Relaxed structures from a DFT study of interstitial H near the interface of Al2SiO5 on GaN(0001)

They can include metastable forms and reference structures, such as a clean host or a free molecule. Learned potentials proposed many of the starting structures, and made any amorphous part.

A periodic cell (Al30Ga75H5N75O76Si15, charge -1), relaxed in r2SCAN:
276
Lattice="11.4785 0 0 -0.4415 11.47 0 0.5053 -0.5656 23.5528" pbc="T T T"
N 3.571 0.937 0.037
N 7.225 8.622 0.027
N 0.447 1.658 0.103
N 2.69 3.98 0.098
N 8.064 5.571 0.079
N 10.272 7.866 0.081
N 0.984 10.142 0.06
N 9.366 10.886 0.081
Ga 8.444 0.745 0.486
Ga 5.369 1.509 0.497
Ga 7.562 3.747 0.537
Ga 3.625 7.541 0.535
Ga 4.501 4.526 0.579
Ga 1.406 5.309 0.637
Ga 9.856 6.029 0.631
Ga 6.683 6.845 0.612
Ga 5.837 9.845 0.553
Ga 2.808 10.565 0.596
Ga 2.223 2.206 0.692
Ga 10.674 3.02 0.65
Ga 0.579 8.338 0.667
Ga 8.915 9.097 0.718
Ga -0.347 11.38 0.737
N 8.457 0.704 2.477
N 5.382 1.459 2.483
N 7.585 3.755 2.513
N 3.604 7.574 2.538
N 5.834 9.894 2.527
N 2.281 2.205 2.622
N 10.675 2.994 2.602
N 4.5 4.511 2.557
N 1.416 5.307 2.592
N 9.809 6.058 2.586
N 6.709 6.825 2.577
N 0.551 8.344 2.601
N 8.931 9.115 2.639
N 2.746 10.631 2.562
N -0.36 11.385 2.654
Ga 6.702 0.2 3.165
Ga 3.632 0.938 3.2
Ga 8.896 2.482 3.171
Ga 5.822 3.242 3.161
Ga 2.74 4.009 3.196
Ga 11.129 4.781 3.217
Ga 8.028 5.54 3.181
Ga 4.934 6.301 3.169
Ga 1.874 7.073 3.237
Ga 10.26 7.835 3.235
Ga 7.141 8.607 3.201
Ga 4.069 9.352 3.177
Ga 0.994 10.126 3.244
Ga 9.332 10.913 3.226
Ga 0.515 1.714 3.251
N 6.707 0.197 5.13
N 8.909 2.478 5.13
N 5.82 3.244 5.124
N 8.032 5.539 5.141
N 4.933 6.304 5.132
N 4.059 9.364 5.145
N 3.619 0.945 5.161
N 0.526 1.709 5.2
N 2.731 4.002 5.157
N 11.13 4.774 5.163
N 1.857 7.076 5.182
N 10.255 7.847 5.182
N 7.143 8.608 5.155
N 0.978 10.135 5.191
N 9.349 10.908 5.173
Ga 11.561 -0.076 5.83
Ga 8.467 0.706 5.795
Ga 5.38 1.469 5.78
Ga 2.299 2.223 5.816
Ga 10.672 2.99 5.787
Ga 7.584 3.751 5.765
Ga 4.497 4.524 5.773
Ga 1.42 5.285 5.793
Ga 9.803 6.052 5.774
Ga 6.693 6.816 5.766
Ga 3.63 7.58 5.799
Ga 0.546 8.355 5.83
Ga 8.909 9.117 5.792
Ga 5.817 9.882 5.788
Ga 2.745 10.632 5.824
N 8.48 0.704 7.744
N 5.37 1.476 7.73
N 10.678 2.988 7.736
N 7.585 3.747 7.718
N 4.487 4.527 7.727
N 1.421 5.29 7.737
N 9.815 6.055 7.715
N 6.687 6.815 7.716
N 3.626 7.575 7.746
N 8.913 9.115 7.742
N 5.813 9.885 7.742
N 11.554 -0.083 7.794
N 2.293 2.219 7.788
N 0.557 8.372 7.78
N 2.736 10.629 7.789
Ga 8.034 5.549 8.302
Ga 6.704 0.21 8.353
Ga 3.63 0.935 8.416
Ga 0.507 1.711 8.396
Ga 8.918 2.489 8.381
Ga 5.807 3.265 8.363
Ga 2.733 4.026 8.401
Ga 11.139 4.773 8.351
Ga 4.928 6.297 8.403
Ga 1.869 7.066 8.403
Ga 10.258 7.847 8.352
Ga 7.142 8.597 8.36
Ga 4.059 9.338 8.428
Ga 9.334 10.886 8.426
Ga 0.977 10.151 8.476
N 8.054 5.566 10.223
N 6.701 0.238 10.278
N 8.925 2.505 10.342
N 5.798 3.286 10.309
N 11.149 4.768 10.289
N 1.865 7.058 10.336
N 10.285 7.847 10.28
N 7.135 8.587 10.297
N 3.633 0.926 10.39
N 0.486 1.708 10.356
N 2.715 4.032 10.367
N 4.922 6.279 10.361
N 4.063 9.302 10.376
N 9.296 10.88 10.398
N 0.967 10.184 10.489
Ga 9.824 6.068 10.815
Ga 5.401 1.486 10.941
Ga 2.275 2.224 10.874
Ga 7.581 3.818 10.857
Ga 6.703 6.799 10.883
Ga 5.831 9.892 10.908
Ga 8.43 0.725 10.986
Ga 10.68 3.029 10.977
Ga 4.478 4.527 11.041
Ga 1.388 5.308 11.018
Ga 0.554 8.336 10.952
Ga 8.897 9.043 11.008
Ga 11.472 -0.05 11.053
Ga 3.608 7.53 11.121
Ga 2.807 10.593 11.115
H 9.035 8.747 12.497
O 9.794 5.781 12.639
O 6.084 10.332 12.614
O 2.229 2.126 12.727
O 7.568 3.871 12.711
O 6.848 6.454 12.672
O 5.484 1.842 12.797
O 0.885 8.181 12.758
O 11.081 0.38 12.902
O 8.358 1.093 12.861
O 11.063 3.17 12.859
O 4.159 4.171 12.902
O 1.089 5.433 12.909
O 3.506 7.044 12.884
O 3.329 10.331 12.86
Al 7.132 2.289 13.428
Al 0.606 1.812 13.477
Al 8.227 5.482 13.469
Al 3.869 2.247 13.582
Al 10.985 4.823 13.588
Al 2.107 6.609 13.813
Al 9.521 0.196 13.932
Si 6.478 10.084 14.122
O 8.166 10.095 14.099
Si 0.541 8.823 14.2
Al 6.356 7.047 14.292
Si 2.888 10.762 14.34
Si 4.286 4.758 14.44
O 1.332 10.214 14.408
O 3.502 0.855 14.539
O 9.148 4.495 14.647
O 8.126 7.009 14.641
O 5.956 8.655 14.645
O 10.492 8.881 14.552
O 5.579 5.586 14.829
Al 8.838 8.615 14.941
O 0.798 1.749 15.135
O 7.195 2.478 15.099
O 4.104 3.242 15.114
O 2.972 5.516 15.101
O 1.177 7.561 15.098
O 6.48 -0.256 15.156
O 11.324 5.251 15.373
O 9.771 0.778 15.511
O 3.562 10.261 15.809
Si 9.853 4.753 16.06
Al 0.985 0.813 16.507
Al 0.141 6.752 16.471
O 8.609 9.151 16.528
Si 6.71 2.443 16.591
Al 5.618 -0.356 16.651
O 5.324 1.548 16.826
Al 3.598 2.456 16.758
O 0.72 10.562 16.84
Al 9.566 1.676 16.938
O 9.878 3.424 16.932
O 9.66 6.149 16.906
O 1.888 3.505 16.957
Al 2.823 5.081 16.962
O 2.669 0.965 17.15
O 6.675 3.9 17.236
Al 2.638 10.656 17.331
O 1.513 6.199 17.446
O 7.813 1.585 17.521
O 11.176 8.127 17.468
O 4.086 3.944 17.726
O 3.915 6.645 17.683
O 6.7 6.769 17.708
O 6.502 10.11 17.777
O 11.287 1.382 17.873
Si 8.121 9.667 17.934
Si 0.4 9.434 17.98
Al 8.427 6.715 18.208
O 2.045 9.083 18.164
O 4.181 10.836 18.192
Al 0.92 2.972 18.325
O 9.307 -0.4 18.429
Si 5.33 6.92 18.523
Al 2.441 7.362 18.451
Al 5.617 4.111 18.595
O 8.368 8.377 18.918
Al 10.739 0.141 19.245
O 11.383 4.095 19.207
O 8.867 5.298 19.243
Al 5.397 10.091 19.22
O 11.31 10.228 19.228
H 1.924 2.233 19.289
O 4.949 8.317 19.289
Al 7.557 1.704 19.365
O 9.181 2.522 19.473
O 6.223 2.822 19.637
Si 9.804 4.069 19.609
O 5.399 5.609 19.559
O 7.01 0.095 19.968
O 2.063 6.995 20.049
O 10.688 0.905 20.913
O 5.317 10.027 21.096
O 1.761 -0.343 21.35
O 10.106 3.838 21.28
O 2.316 4.736 21.29
O 9.386 7.298 21.321
O 8.01 9.88 21.344
O 7.657 1.959 21.351
O 4.598 2.635 21.411
O 6.336 7.502 21.355
O 2.91 9.047 21.38
Al 9.434 2.158 21.511
O 1.35 2.616 21.51
Si 6.237 2.934 21.493
O 6.689 4.481 21.504
Al 5.655 5.876 21.5
O 0.309 6.059 21.499
Si 2.392 6.363 21.489
O 4.033 6.681 21.51
Al 4.593 8.435 21.529
O 0.21 8.68 21.473
Si 6.719 10.82 21.476
Al 0.428 4.251 21.601
Al 7.92 8.153 21.652
Al 0.807 0.998 21.789
Al 3.03 3.22 21.799
Si 1.51 9.611 21.834
Si 10.869 7.337 21.876
H 4.021 0.37 22.569
H 8.552 5.019 22.61
H 9.886 10.244 22.615
N 7.157 -0.33 23.258
N 9.459 1.951 23.425
N 6.305 2.7 23.419
N 2.306 6.53 23.381
N 11.666 4.203 23.547
N 5.464 5.725 23.533
N 4.616 8.746 23.502

A periodic cell (Al30Ga75H5N75O76Si15, charge -1), relaxed in r2SCAN:
276
Lattice="11.4785 0 0 -0.4415 11.47 0 0.5053 -0.5656 23.5528" pbc="T T T"
N 3.585 0.918 0.046
N 4.965 6.28 0
N 0.991 10.136 0.029
N 0.464 1.654 0.078
N 2.692 3.958 0.104
N 8.067 5.541 0.095
N 7.226 8.601 0.083
N 9.374 10.863 0.097
N 10.267 7.829 0.294
Ga 8.465 0.711 0.509
Ga 5.383 1.485 0.504
Ga 7.572 3.734 0.564
Ga 4.503 4.514 0.597
Ga 1.408 5.3 0.65
Ga 9.879 6.052 0.601
Ga 6.7 6.819 0.648
Ga 3.623 7.528 0.558
Ga 0.523 8.313 0.623
Ga 5.845 9.822 0.586
Ga 2.798 10.545 0.604
Ga 2.239 2.186 0.704
Ga 10.686 3.005 0.665
Ga 8.962 9.041 0.734
Ga -0.339 11.358 0.726
N 8.467 0.689 2.495
N 5.395 1.44 2.49
N 7.59 3.731 2.532
N 2.291 2.186 2.63
N 10.691 2.966 2.612
N 4.508 4.491 2.57
N 1.426 5.288 2.603
N 9.815 5.995 2.613
N 6.721 6.801 2.607
N 3.622 7.554 2.556
N 0.594 8.338 2.616
N 5.836 9.878 2.551
N 2.755 10.618 2.568
N -0.347 11.37 2.649
N 8.917 9.117 2.687
Ga 6.715 0.182 3.179
Ga 3.643 0.918 3.203
Ga 8.908 2.464 3.183
Ga 5.831 3.221 3.172
Ga 2.746 3.993 3.205
Ga 11.137 4.759 3.23
Ga 8.049 5.516 3.199
Ga 4.947 6.283 3.185
Ga 1.881 7.064 3.243
Ga 10.275 7.809 3.16
Ga 7.152 8.591 3.222
Ga 4.072 9.336 3.187
Ga 1.002 10.103 3.248
Ga 9.345 10.892 3.238
Ga 0.526 1.687 3.258
N 6.72 0.179 5.147
N 8.923 2.46 5.147
N 5.833 3.224 5.137
N 4.945 6.284 5.149
N 3.632 0.926 5.169
N 0.539 1.69 5.211
N 2.745 3.982 5.169
N 11.148 4.749 5.184
N 8.041 5.518 5.166
N 1.872 7.054 5.199
N 10.269 7.824 5.164
N 7.148 8.588 5.182
N 4.069 9.348 5.158
N 0.989 10.122 5.205
N 9.366 10.894 5.192
Ga 11.573 -0.094 5.84
Ga 8.483 0.686 5.804
Ga 5.392 1.45 5.786
Ga 2.311 2.203 5.818
Ga 10.687 2.972 5.796
Ga 7.597 3.733 5.777
Ga 4.511 4.504 5.779
Ga 1.433 5.266 5.803
Ga 9.82 6.041 5.766
Ga 6.706 6.795 5.778
Ga 3.642 7.563 5.803
Ga 0.547 8.335 5.817
Ga 8.931 9.089 5.782
Ga 5.827 9.863 5.797
Ga 2.754 10.614 5.828
N 5.381 1.46 7.739
N 7.6 3.728 7.736
N 4.503 4.507 7.737
N 9.832 6.036 7.724
N 6.703 6.794 7.734
N 11.566 -0.098 7.812
N 8.496 0.684 7.759
N 2.305 2.199 7.794
N 10.696 2.972 7.753
N 1.438 5.269 7.756
N 3.648 7.561 7.754
N 0.568 8.355 7.785
N 8.93 9.09 7.753
N 5.824 9.869 7.756
N 2.749 10.613 7.799
Ga 8.054 5.532 8.311
Ga 6.715 0.194 8.352
Ga 3.641 0.918 8.419
Ga 0.523 1.693 8.403
Ga 8.936 2.47 8.383
Ga 5.822 3.245 8.371
Ga 2.754 4.001 8.398
Ga 11.15 4.758 8.359
Ga 4.945 6.278 8.407
Ga 1.889 7.056 8.389
Ga 10.274 7.822 8.361
Ga 7.155 8.579 8.362
Ga 4.07 9.325 8.434
Ga 9.348 10.86 8.431
Ga 0.99 10.133 8.474
N 8.075 5.548 10.243
N 6.711 0.227 10.277
N 8.948 2.489 10.347
N 5.814 3.263 10.322
N 11.167 4.753 10.316
N 1.9 7.051 10.326
N 10.308 7.812 10.305
N 7.141 8.568 10.306
N 3.64 0.912 10.395
N 0.503 1.691 10.372
N 2.744 4.002 10.372
N 4.94 6.256 10.368
N 4.07 9.297 10.39
N 9.308 10.851 10.421
N 0.98 10.171 10.496
Ga 5.404 1.464 10.948
Ga 2.289 2.203 10.893
Ga 7.599 3.795 10.858
Ga 9.832 6.041 10.857
Ga 6.718 6.779 10.894
Ga 0.584 8.32 10.939
Ga 5.845 9.883 10.902
Ga 8.439 0.712 10.97
Ga 10.699 3.005 10.983
Ga 1.434 5.299 10.958
Ga 8.907 9.01 11.014
Ga 11.487 -0.067 11.057
Ga 4.502 4.507 11.053
Ga 3.642 7.521 11.117
Ga 2.816 10.588 11.126
H 8.989 8.611 12.486
O 6 10.359 12.611
O 7.573 3.839 12.709
O 9.796 5.68 12.708
O 6.841 6.414 12.685
O 0.984 8.186 12.743
O 8.348 1.096 12.839
O 5.456 1.82 12.81
O 2.235 2.098 12.757
O 11.091 0.38 12.914
O 11.099 3.162 12.894
O 4.165 4.166 12.927
O 1.192 5.452 12.864
O 3.583 7.074 12.897
O 3.309 10.444 12.895
Al 7.112 2.27 13.418
Al 0.617 1.786 13.523
Al 11.144 4.838 13.491
Al 8.193 5.44 13.509
Al 3.866 2.244 13.612
Al 2.164 6.653 13.787
Al 9.507 0.195 13.89
O 8.141 10.105 13.99
Si 6.455 10.091 14.096
Si 0.56 8.82 14.171
Al 6.357 7.055 14.29
O 10.495 8.9 14.422
Si 2.877 10.799 14.391
Si 4.285 4.77 14.459
O 1.343 10.199 14.451
O 8.134 7.052 14.622
O 5.942 8.662 14.625
O 3.455 0.899 14.656
Al 8.846 8.651 14.835
O 8.742 4.499 14.893
O 5.566 5.609 14.856
O 7.117 2.417 15.089
O 4.102 3.255 15.144
O 2.954 5.515 15.107
O 1.161 7.532 15.058
O 6.485 -0.27 15.165
O 0.793 1.75 15.196
O 11.19 5.255 15.266
O 9.723 0.774 15.468
O 3.564 10.291 15.855
Si 9.76 4.767 16.04
Al 0.106 6.766 16.418
O 8.615 9.291 16.388
Al 1.097 0.885 16.596
Si 6.689 2.45 16.587
Al 5.631 -0.368 16.662
O 5.324 1.528 16.843
Al 3.671 2.416 16.761
O 10.101 3.373 16.853
O 0.8 10.639 16.878
Al 9.499 1.376 17.022
O 1.756 3.547 16.981
Al 2.777 5.066 16.984
O 9.708 6.119 16.975
O 6.611 3.903 17.231
O 11.148 8.238 17.235
O 2.72 1.02 17.325
O 1.46 6.219 17.428
Al 2.668 10.665 17.406
O 7.779 1.611 17.534
Al 11.703 3.27 17.714
O 3.892 6.614 17.685
O 6.719 6.786 17.729
O 4.014 3.9 17.753
Si 8.156 9.722 17.818
O 6.539 10.149 17.764
O 11.322 1.414 17.893
Si 0.388 9.449 17.919
O 9.374 -0.259 18.229
Al 8.435 6.735 18.241
O 2.014 9.065 18.177
O 4.222 10.819 18.227
Si 5.327 6.901 18.518
Al 2.43 7.347 18.461
Al 5.567 4.088 18.612
O 8.469 8.457 18.79
O 11.297 4.137 19.155
O 4.97 8.311 19.248
Al 5.45 10.061 19.23
O 11.223 10.187 19.169
Al 10.756 0.16 19.262
O 8.798 5.295 19.279
Al 7.542 1.726 19.405
O 9.169 2.538 19.434
O 5.379 5.595 19.55
H 10.981 7.252 19.493
O 6.187 2.802 19.636
Si 9.748 4.083 19.668
O 7.117 0.071 19.986
O 2.094 6.974 20.064
O 10.678 0.902 20.913
Si 10.942 7.319 20.959
O 5.36 10.009 21.086
O 1.745 -0.355 21.286
O 7.671 1.997 21.344
O 1.408 2.568 21.322
O 10.123 3.813 21.292
O 2.352 4.713 21.312
O 4.604 2.576 21.427
O 9.388 7.261 21.351
O 6.355 7.494 21.364
O 0.239 8.68 21.421
O 2.94 9.076 21.357
O 8.048 9.818 21.354
Si 6.229 2.925 21.536
O 6.657 4.472 21.501
Al 5.651 5.882 21.536
O 0.354 6.04 21.51
Si 2.388 6.342 21.526
O 4.037 6.688 21.52
Si 6.77 10.772 21.494
Al 9.439 2.142 21.569
Al 0.465 4.239 21.612
Al 4.599 8.438 21.57
Al 0.827 0.99 21.778
Al 3.05 3.191 21.811
Al 7.949 8.103 21.752
Si 1.519 9.603 21.808
H 4.037 0.353 22.578
H 8.547 5.011 22.628
H 9.9 10.188 22.634
N 7.181 -0.349 23.26
N 6.311 2.684 23.43
N 2.321 6.513 23.393
N 9.465 1.927 23.451
N 11.689 4.161 23.53
N 4.622 8.736 23.519

A periodic cell (Al30Ga75H5N75O76Si15, charge -1), relaxed in r2SCAN:
276
Lattice="11.4785 0 0 -0.4415 11.47 0 0.5053 -0.5656 23.5528" pbc="T T T"
N 3.578 0.906 0.04
N 10.305 7.828 0.024
N 0.989 10.097 0.012
N 0.464 1.658 0.066
N 2.693 3.941 0.126
N 8.087 5.549 0.084
N 7.218 8.615 0.068
N 9.377 10.858 0.074
Ga 8.451 0.707 0.501
Ga 5.371 1.505 0.494
Ga 7.568 3.733 0.55
Ga 4.497 4.528 0.597
Ga 9.888 6.013 0.627
Ga 6.704 6.818 0.636
N 1.904 7.011 0.646
Ga 5.83 9.843 0.588
Ga 2.789 10.537 0.619
Ga 2.242 2.176 0.703
Ga 10.681 2.999 0.66
Ga 3.686 7.526 0.683
Ga 0.588 8.306 0.725
Ga 8.95 9.056 0.708
Ga -0.326 11.359 0.704
Ga 1.417 5.234 0.766
N 8.468 0.678 2.483
N 5.393 1.444 2.481
N 7.597 3.733 2.521
N 5.849 9.893 2.547
N 2.296 2.164 2.631
N 10.674 2.963 2.606
N 4.511 4.495 2.575
N 9.835 6.034 2.59
N 6.745 6.798 2.595
N 8.937 9.091 2.633
N 2.751 10.602 2.579
N -0.349 11.381 2.63
N 1.404 5.178 2.724
N 3.731 7.584 2.676
N 0.499 8.383 2.679
Ga 1.892 7.046 3.055
Ga 6.717 0.191 3.175
Ga 3.644 0.907 3.205
Ga 8.904 2.454 3.176
Ga 5.833 3.224 3.168
Ga 2.764 3.957 3.248
Ga 8.06 5.518 3.189
Ga 4.984 6.271 3.231
Ga 7.152 8.59 3.205
Ga 4.096 9.357 3.236
Ga 9.352 10.885 3.217
Ga 0.523 1.695 3.253
Ga 11.121 4.74 3.267
Ga 10.257 7.816 3.269
Ga 0.989 10.123 3.273
N 6.722 0.179 5.141
N 8.922 2.454 5.138
N 5.84 3.219 5.132
N 1.87 7.057 5.132
N 3.635 0.925 5.168
N 0.536 1.689 5.206
N 2.761 3.966 5.201
N 11.124 4.746 5.208
N 8.048 5.516 5.153
N 4.965 6.269 5.181
N 10.252 7.82 5.214
N 7.155 8.59 5.165
N 4.076 9.365 5.191
N 0.989 10.131 5.219
N 9.364 10.884 5.171
Ga 11.568 -0.094 5.84
Ga 8.484 0.683 5.795
Ga 5.394 1.448 5.783
Ga 2.31 2.195 5.825
Ga 10.684 2.965 5.803
Ga 7.6 3.729 5.77
Ga 4.521 4.495 5.796
Ga 1.438 5.282 5.762
Ga 9.81 6.03 5.798
Ga 6.717 6.796 5.783
Ga 3.627 7.556 5.766
Ga 0.57 8.322 5.799
Ga 8.921 9.098 5.804
Ga 5.835 9.864 5.804
Ga 2.755 10.62 5.841
N 8.496 0.683 7.75
N 5.382 1.456 7.734
N 7.602 3.728 7.727
N 4.508 4.503 7.745
N 1.435 5.271 7.731
N 9.826 6.034 7.74
N 6.711 6.797 7.734
N 3.645 7.559 7.732
N 11.559 -0.099 7.807
N 2.301 2.193 7.795
N 10.694 2.967 7.754
N 0.568 8.354 7.773
N 8.927 9.096 7.76
N 5.831 9.867 7.758
N 2.747 10.615 7.803
Ga 11.156 4.756 8.347
Ga 8.049 5.529 8.316
Ga 6.717 0.193 8.35
Ga 3.642 0.919 8.417
Ga 0.52 1.689 8.402
Ga 8.933 2.468 8.378
Ga 5.825 3.24 8.366
Ga 2.748 4.003 8.379
Ga 4.943 6.282 8.39
Ga 1.89 7.054 8.369
Ga 10.276 7.824 8.355
Ga 7.157 8.578 8.37
Ga 4.069 9.319 8.418
Ga 9.344 10.864 8.434
Ga 0.986 10.131 8.464
N 8.068 5.545 10.242
N 6.711 0.225 10.274
N 8.944 2.485 10.34
N 5.816 3.258 10.311
N 11.165 4.753 10.303
N 1.898 7.053 10.306
N 10.303 7.813 10.296
N 7.143 8.567 10.309
N 3.638 0.917 10.385
N 0.501 1.688 10.367
N 2.739 4.004 10.352
N 4.938 6.26 10.353
N 4.069 9.298 10.374
N 9.304 10.853 10.417
N 0.976 10.172 10.485
Ga 9.829 6.04 10.842
Ga 5.403 1.462 10.939
Ga 2.287 2.207 10.878
Ga 7.596 3.791 10.852
Ga 1.433 5.302 10.937
Ga 6.713 6.778 10.889
Ga 0.581 8.32 10.919
Ga 5.841 9.88 10.895
Ga 8.437 0.71 10.973
Ga 10.695 3.005 10.967
Ga 4.5 4.506 11.021
Ga 8.908 9.012 11.014
Ga 11.483 -0.069 11.052
Ga 3.638 7.524 11.096
Ga 2.813 10.591 11.103
H 9.017 8.635 12.49
O 6.014 10.338 12.605
O 2.233 2.104 12.742
O 7.563 3.838 12.698
O 9.785 5.676 12.691
O 6.84 6.425 12.679
O 0.957 8.188 12.724
O 8.345 1.095 12.84
O 5.454 1.812 12.798
O 1.185 5.461 12.837
O 11.079 0.377 12.905
O 11.095 3.16 12.873
O 4.179 4.16 12.888
O 3.572 7.095 12.877
O 3.33 10.477 12.865
Al 7.106 2.27 13.409
Al 0.612 1.784 13.497
Al 11.142 4.838 13.458
Al 8.183 5.44 13.496
Al 3.866 2.249 13.591
Al 2.154 6.663 13.763
Al 9.502 0.199 13.899
O 8.142 10.105 14.002
Si 0.555 8.838 14.149
Si 6.456 10.088 14.095
Al 6.364 7.061 14.289
Si 4.296 4.771 14.413
O 1.342 10.223 14.389
Si 2.879 10.816 14.358
O 10.499 8.911 14.455
O 3.448 0.915 14.646
O 8.139 7.061 14.612
O 5.945 8.665 14.64
O 5.572 5.607 14.828
Al 8.844 8.657 14.848
O 8.704 4.5 14.886
O 2.953 5.505 15.035
O 1.152 7.557 15.04
O 6.481 -0.262 15.149
O 7.092 2.42 15.077
O 4.098 3.266 15.117
O 0.769 1.725 15.168
O 11.171 5.245 15.223
O 9.708 0.762 15.484
O 3.559 10.287 15.811
Si 9.749 4.755 16.01
Al 0.079 6.753 16.381
O 8.647 9.286 16.409
Al 1.036 0.816 16.547
Al 5.632 -0.359 16.646
Si 6.647 2.448 16.57
Al 3.605 2.393 16.719
O 5.281 1.526 16.817
O 10.1 3.355 16.802
O 0.741 10.572 16.803
O 1.769 3.497 16.897
Al 2.787 5.015 16.888
O 9.717 6.108 16.945
Al 9.471 1.396 17.03
O 6.575 3.897 17.22
O 2.663 0.978 17.283
O 1.504 6.191 17.251
O 11.17 8.142 17.372
Al 2.661 10.662 17.351
O 7.735 1.596 17.51
O 3.979 6.609 17.509
Al 11.714 3.233 17.648
O 3.98 3.873 17.735
O 6.767 6.759 17.708
Si 8.154 9.72 17.83
O 6.539 10.152 17.754
O 11.311 1.39 17.858
Si 0.395 9.431 17.918
O 2.044 9.078 18.1
Al 8.468 6.729 18.246
Al 2.499 7.363 18.178
O 4.209 10.822 18.189
O 9.358 -0.262 18.254
Si 5.349 6.896 18.442
Al 5.526 4.086 18.594
O 8.461 8.454 18.801
O 11.316 4.08 19.094
Al 10.761 0.161 19.247
O 4.968 8.303 19.154
Al 5.421 10.049 19.198
O 11.276 10.219 19.157
O 8.848 5.295 19.271
Al 7.535 1.742 19.38
O 9.169 2.527 19.354
O 5.342 5.61 19.512
O 6.19 2.83 19.636
Si 9.784 4.063 19.644
O 2.135 6.797 19.701
O 7.048 0.107 19.971
O 10.691 0.897 20.902
O 5.325 10.013 21.064
O 11.453 5.941 21.244
Si 2.437 6.439 21.192
O 2.912 9.072 21.247
O 1.72 -0.381 21.311
O 7.675 2.02 21.322
O 1.419 2.606 21.329
O 10.123 3.73 21.265
O 9.311 7.378 21.312
O 8.008 9.882 21.335
O 4.589 2.772 21.401
O 2.251 4.824 21.415
O 6.297 7.538 21.356
O 0.17 8.66 21.382
Si 6.24 2.989 21.499
O 6.712 4.528 21.478
Al 5.65 5.902 21.523
O 4.019 6.697 21.518
Si 6.717 10.815 21.472
Al 9.439 2.104 21.566
Al 0.42 4.277 21.621
Al 4.563 8.462 21.605
Al 7.871 8.177 21.727
Al 0.848 1.01 21.759
Al 3.018 3.291 21.837
Si 10.825 7.3 21.794
Si 1.491 9.556 21.778
H 1.73 7.187 22.17
H 4.013 0.326 22.573
H 8.558 5.007 22.616
H 9.894 10.214 22.607
N 7.156 -0.334 23.25
N 9.459 1.915 23.449
N 6.307 2.704 23.406
N 11.692 4.172 23.544
N 5.486 5.724 23.54
N 4.61 8.735 23.528
